DFT results

1. Ag2 Ca3 in P4/mbm, (100) slab, thickness t = 16.0 Å: vdW-DF-cx theoretical energy band gap 0.0 eV
2. Al6 Ni1 Ru3 in Amm2, (010) slab, thickness t = 8.6 Å: hybrid DFT (HSE06) theoretical energy band gap 0.0 eV
3. Pt3 Ti2 Zn2 in R$\bar{3}$m, (0001) slab, thickness t = 13.2 Å: OFR2 theoretical energy band gap 0.0 eV
4. S2 Sn1 Zn1 in Cm, two-dimensional crystal, 3-layer-thick film: rVV10 theoretical energy band gap 1.5 eV
5. Co$_{2}$Ge (dicobalt germanide), slab model of the (100) surface, ~7 Å thick, outermost Co replaced by Pt: HISS theoretical energy band gap 0.0 eV
6. Al3 Ni1 Y3 Zn2 in P$\bar{6}$2m, (10$\bar{1}$0) slab, thickness t = 18.0 Å: hybrid DFT (HSE06) theoretical energy band gap 0.0 eV
7. Ga1 K1 Se2 in C2/c, (001) slab, thickness t = 10.7 Å: DFT (r2SCAN) theoretical energy band gap 3.0 eV
8. Co1 Rh1 Si2 Sr1 in I$\bar{4}$m2, (100) slab, thickness t = 4.0 Å: hybrid DFT (HSE06) theoretical energy band gap 0.0 eV
9. ordered Hf$_{0.75}$Ti$_{0.25}$Se$_{2}$ in P2/m, two-dimensional crystal, 1 layer thick: HSEsol theoretical energy band gap 0.8 eV
10. Bi1 La2 Sb1 Sc2 in I4mm, (100) slab, thickness t = 9.0 Å: AM05 theoretical energy band gap 0.0 eV
11. Ga1 H1 Si1 Sr1 in P3m1, (11$\bar{2}$0) slab, thickness t = 8.3 Å: hybrid DFT (HSE06) theoretical energy band gap 1.0 eV
12. H6 K1 Rh1 Sr1 in F$\bar{4}$3m, (110) slab, thickness t = 10.8 Å: hybrid DFT (HSE06) theoretical energy band gap 4.3 eV